DFT results

Compound & Symmetry & Case & Functional & Remark & Result \\
\hline
Ca1 F6 Sn1 & Fm$\bar{3}$m & - & OFR2 & - & formation energy -3.0 eV/atom \\
Hf2 O8 Ti1 Zr1 & P$\bar{4}$2m & biaxially strained by +0.5% in the (001) plane & GGA-PBEsol & doubtful & hole mass (harmonic mean over directions) 2.322 m_e \\
KFeTa2O6 & Fm-3m & - & r²SCAN & not the ground state & volume 13 Å³/atom \\
Al2 Ba1 O6 Zr1 & P4/mmm & - & AM05 & - & hole mass (harmonic mean over directions) 1.890 m_e \\